Calculated properties

a-InGaZnO₄ (cooling rate 3 K/ps), Ga atom (bonded to 4 O; 2.89 Å from the defect) at an O vacancy holding one H (charge -1; as H on metal; the missing O was bonded to 3 In; nearest metals In at 1.6 Å, In at 2.1 Å, In at 2.2 Å, Ga at 2.9 Å and Ga at 3.5 Å) by HSE06 on r²SCAN geometries (remark: such values missed their lab check; a learned potential made the glass; metals trap two of the electrons, and in HSE06 such forms are almost never as stable as charge +1) => C_Q(⁷¹Ga) 10.3 MHz
a-GaZnO (Ga:Zn = 2:1), Ga atom (neighbours O at 1.86, 1.88, 1.95 and 2.02 Å; H at 1.74 Å; nearest metal Ga at 2.86 Å; 1.63 Å from the defect) at an O vacancy holding two H (charge +2; as one H on metal and a hydroxyl; the missing O was bonded to 3 Ga; nearest metals Ga at 1.6 Å, Ga at 2.0 Å, Ga at 2.7 Å, Ga at 3.4 Å and Ga at 3.4 Å) by DFT (r2SCAN) (remark: such values missed their lab check; a learned potential made the glass; includes a lasting rearrangement of the glass) => C_Q(⁷¹Ga) 23.9 MHz, EFG tensor asymmetry 0.30